Simulation summary

1. GeSSe [P-3m1]: r2SCAN+rVV10 lowest optical phonon at the zone centre (negative if imaginary) 26.31 cm⁻¹